{"formula": "rhombohedral boron carbide", "xc": "revPBE", "volume [Å³/atom]": 8}
{"formula": "Al5As4Sb", "sg": "#8", "xc": "MACE-MPA-0 (machine-learned potential)", "bulk elastic modulus [GPa]": 74}
{"formula": "Zn3SSeTe", "sg": "P3m1", "case": "-0.75% biaxial strain in the (0001) plane", "xc": "GLLB-SC", "conduction-band effective mass [m0]": 0.13}
{"formula": "BaMn2Sb2", "sg": "I4/mmm", "case": "-2.4% uniaxial strain along [110]", "xc": "MACE-MPA-0 (machine-learned potential)", "remark": "not the ground state", "energy difference ΔE with respect to the unstrained lattice [meV per atom]": 2.061, "axial stress under uniaxial loading (tensile positive) [GPa]": -1.058}
{"formula": "zinc selenide (ZnSe)", "sg": "#129", "xc": "revPBE+D3(BJ)", "calculated minimum direct energy gap [eV]": 1.307, "expt.": "ZnSe (F-43m): band gap = 2.71 eV (direct)"}
{"formula": "Sr4ZrTi3O12", "sg": "Pmmm", "case": "at 2 GPa", "xc": "HSE03", "calculated minimum direct energy gap [eV]": 3.301}
{"formula": "ZrSSe", "sg": "P63mc", "case": "on the lattice of MoSSe", "xc": "PBE+D3(BJ)", "density of electronic states g(E) within roughly 0.2 eV on either side of the Fermi level [states/eV per atom]": 0.732}
{"formula": "NbHfN2", "sg": "#123", "xc": "MACE-MPA-0 (machine-learned potential)", "E_form [eV atom⁻¹]": -1.4}
{"formula": "AlGa2InP4", "sg": "#160", "case": "on the lattice of InGa2AlAs4", "xc": "GGA-PBE", "calculated band-gap energy [eV]": 0.3}
{"formula": "8H-silicon carbide", "sg": "#186", "xc": "GFN1-xTB (tight binding)", "mh* (harmonic average over directions) [m0]": 0.922, "expt.": "SiC (phase not stated): hole mass = 1 m_e (mean value)"}
{"formula": "NbVAg2O6", "sg": "#225", "xc": "SevenNet-0 (machine-learned potential)", "bulk elastic modulus [GPa]": 181}
{"formula": "SrNb2O6", "sg": "P4/mmm", "case": "+1.5% biaxial strain in the (001) plane", "xc": "GGA-PBEsol", "remark": "doubtful", "conduction-band effective mass [m0]": 0.40}